DFT (r2SCAN) predicts that an O atom (neighbours Zn at 2.02 Å (which has 4 O), In at 2.13 Å (5 O), In at 2.14 Å (6 O), In at 2.27 Å (6 O)) in amorphous InGaZnO4 (a-InGaZnO4) (no defects, quench #2) (remark: not checked against measurements; a learned potential made the glass) has an initial-state ΔBE(O 1s) vs. the O mean in the defect-free film of 0.25 eV. DFT (r2SCAN) predicts that an O atom (bonded to 2 In and 2 Zn; 2.79 Å from the defect) at interstitial H (charge +1; as a hydroxyl; nearest metals Zn at 2.3 Å, Zn at 2.5 Å, In at 2.7 Å, Zn at 2.7 Å and In at 2.9 Å) in In-Zn-O in the amorphous phase (In:Zn at. ratio 1:1) (remark: not checked against measurements; a learned potential made the glass; includes a lasting rearrangement of the glass; without the cell's charged background, about 0.2 eV higher per unit of positive charge; with the core hole its sign may differ) has an initial-state ΔBE(O 1s) vs. the O mean in the defect-free film of -0.11 eV and an O 1s binding energy shift in the initial-state approximation, relative to the same atom without the defect of 0.03 eV. DFT (r2SCAN) predicts that an O atom (bonded to 2 In, 1 Ga and 1 Zn; to 3 In and 1 Ga without the defect; 2.82 Å from the defect) at an O vacancy holding one H (charge +1; as H on metal; the missing O was bonded to 1 In, 1 Ga and 1 Zn; nearest metals Zn at 1.7 Å, In at 2.1 Å, Ga at 2.5 Å, Ga at 3.0 Å and Zn at 3.6 Å) in amorphous In-Ga-Zn-O (In:Ga:Zn = 2:1:1) (remark: not checked against measurements; a learned potential made the glass; includes a lasting rearrangement of the glass; without the cell's charged background, about 0.2 eV higher per unit of positive charge; with the core hole its sign may differ) has an initial-state ΔBE(O 1s) vs. the O mean in the defect-free film of 0.39 eV and an O 1s binding energy shift in the initial-state approximation, relative to the same atom without the defect of 0.16 eV. DFT (r2SCAN) predicts that an O atom (neighbours Ga at 1.91 Å (which has 4 O), Ga at 1.98 Å (5 O), In at 2.27 Å (6 O), In at 2.40 Å (3 O); 2.51 Å from the defect) at an O vacancy holding one H (charge -1; as H on metal; the missing O was bonded to 2 In and 1 Ga; nearest metals In at 1.4 Å, In at 1.9 Å, Ga at 2.2 Å, In at 3.4 Å and In at 3.4 Å) in In-Ga-O in the amorphous phase (In:Ga at. ratio 2:1) (remark: not checked against measurements; a learned potential made the glass; metals trap two of the electrons, and in HSE06 such forms are almost never as stable as charge +1; without the cell's charged background, about 0.2 eV higher per unit of positive charge; with the core hole its sign may differ) has an initial-state ΔBE(O 1s) vs. the O mean in the defect-free film of 0.47 eV and an O 1s binding energy shift in the initial-state approximation, relative to the same atom without the defect of 1.10 eV. DFT (r2SCAN) predicts that an O atom (bonded to 2 In, 1 Ga and 1 Zn; to 2 In and 1 Ga without the defect; 3.25 Å from the defect) at interstitial H (charge -1; as a hydroxyl; nearest metals In at 2.7 Å, In at 2.7 Å, In at 2.9 Å, In at 3.0 Å and Ga at 3.0 Å) in amorphous In-Ga-Zn oxide (In:Ga:Zn = 3:1:1) (remark: not checked against measurements; a learned potential made the glass; metals trap two of the electrons, and in HSE06 such forms are almost never as stable as charge +1; without the cell's charged background, about 0.2 eV higher per unit of positive charge; with the core hole its sign may differ) has an initial-state ΔBE(O 1s) vs. the O mean in the defect-free film of 0.28 eV and an O 1s binding energy shift in the initial-state approximation, relative to the same atom without the defect of 0.35 eV. DFT (r2SCAN) predicts that an O atom (bonded to 1 In and 3 Zn; 2.84 Å from the defect) at an O vacancy holding one H (charge -1; as H on metal; the missing O was bonded to 2 In and 1 Zn; nearest metals Zn at 1.8 Å, In at 2.1 Å, In at 2.3 Å, In at 3.3 Å and In at 3.4 Å) in amorphous In-Ga-Zn oxide (In:Ga:Zn = 2:1:3) (remark: not checked against measurements; a learned potential made the glass; metals trap two of the electrons, and in HSE06 such forms are almost never as stable as charge +1; includes a lasting rearrangement of the glass; without the cell's charged background, about 0.2 eV higher per unit of positive charge; with the core hole its sign may differ) has an initial-state ΔBE(O 1s) vs. the O mean in the defect-free film of 0.73 eV and an O 1s binding energy shift in the initial-state approximation, relative to the same atom without the defect of 0.15 eV. DFT (r2SCAN) predicts that an O atom (bonded to 3 In and 1 Zn; 3.73 Å from the defect) at an O vacancy (charge +2; the missing O was bonded to 4 In; nearest metals In at 2.1 Å, In at 2.4 Å, In at 2.5 Å, In at 2.6 Å and Zn at 3.7 Å) in amorphous In-Ga-Zn-O (In:Ga:Zn = 5:1:3) (remark: not checked against measurements; a learned potential made the glass; without the cell's charged background, about 0.2 eV higher per unit of positive charge; with the core hole its sign may differ) has an initial-state ΔBE(O 1s) vs. the O mean in the defect-free film of -0.13 eV and an O 1s binding energy shift in the initial-state approximation, relative to the same atom without the defect of -0.06 eV. DFT (r2SCAN) predicts that an O atom (bonded to 3 Ga; 2.96 Å from the defect) at an O vacancy (charge 0; the missing O was bonded to 3 Ga; nearest metals Ga at 1.5 Å, Ga at 1.7 Å, Ga at 2.3 Å, Ga at 3.1 Å and Zn at 3.1 Å) in amorphous In-Ga-Zn-O (In:Ga:Zn = 1:4:1) (remark: not checked against measurements; a learned potential made the glass; with the core hole its sign may differ) has an initial-state ΔBE(O 1s) vs. the O mean in the defect-free film of -0.15 eV and an O 1s binding energy shift in the initial-state approximation, relative to the same atom without the defect of -0.10 eV. DFT (r2SCAN) predicts that an O atom (bonded to 1 In and 2 Ga; 3.98 Å from the defect) at interstitial H (charge -1; as a hydroxyl; nearest metals Ga at 2.4 Å, Ga at 2.5 Å, Ga at 2.5 Å, Ga at 2.8 Å and In at 2.9 Å) in In-Ga-O in the amorphous phase (In:Ga at. ratio 1:1) (remark: not checked against measurements; a learned potential made the glass; it may ionize in a larger cell; metals trap two of the electrons, and in HSE06 such forms are almost never as stable as charge +1; includes a lasting rearrangement of the glass; without the cell's charged background, about 0.2 eV higher per unit of positive charge; with the core hole its sign may differ) has an initial-state ΔBE(O 1s) vs. the O mean in the defect-free film of 0.06 eV and an O 1s binding energy shift in the initial-state approximation, relative to the same atom without the defect of 0.09 eV. DFT (r2SCAN) gives an O atom (bonded to 1 In, 1 Ga and 1 Zn; to 1 In, 2 Ga and 1 Zn without the defect; 3.30 Å from the defect) at an O vacancy (charge +2; the missing O was bonded to 2 Ga and 1 Zn; nearest metals Zn at 1.6 Å, Ga at 2.4 Å, Ga at 2.7 Å, Zn at 3.5 Å and Ga at 3.5 Å) in amorphous In-Ga-Zn-O (In:Ga:Zn = 2:3:1) (remark: not checked against measurements; a learned potential made the glass; without the cell's charged background, about 0.2 eV higher per unit of positive charge; with the core hole its sign may differ) an initial-state ΔBE(O 1s) vs. the O mean in the defect-free film of -0.17 eV and an O 1s binding energy shift in the initial-state approximation, relative to the same atom without the defect of -0.49 eV. DFT (r2SCAN) predicts that an O atom (neighbours Zn at 1.89 Å (which has 4 O), Zn at 1.96 Å (5 O), In at 1.98 Å (5 O); 2.5 Å from the defect) at an O vacancy holding one H (charge -1; as H on metal; the missing O was bonded to 4 In; nearest metals Ga at 1.7 Å, In at 1.7 Å, In at 1.8 Å, In at 3.2 Å and Zn at 3.6 Å) in amorphous In-Ga-Zn-O (In:Ga:Zn = 4:1:1) (remark: not checked against measurements; a learned potential made the glass; it may ionize in a larger cell; metals trap two of the electrons, and in HSE06 such forms are almost never as stable as charge +1; without the cell's charged background, about 0.2 eV higher per unit of positive charge; with the core hole its sign may differ) has an initial-state ΔBE(O 1s) vs. the O mean in the defect-free film of -0.67 eV and an O 1s binding energy shift in the initial-state approximation, relative to the same atom without the defect of -0.72 eV. DFT (r2SCAN) predicts that an O atom (bonded to 1 In and 2 Ga; 2.82 Å from the defect) at interstitial H (charge -1; as H on metal; nearest metals Zn at 1.8 Å, In at 1.9 Å, Ga at 2.7 Å, In at 3.2 Å and Ga at 3.2 Å) in amorphous In-Ga-Zn-O (In:Ga:Zn = 1:3:2) (remark: not checked against measurements; a learned potential made the glass; usually not the lowest form at this charge; without the cell's charged background, about 0.2 eV higher per unit of positive charge; with the core hole its sign may differ) has an initial-state ΔBE(O 1s) vs. the O mean in the defect-free film of -0.01 eV and an O 1s binding energy shift in the initial-state approximation, relative to the same atom without the defect of -0.25 eV.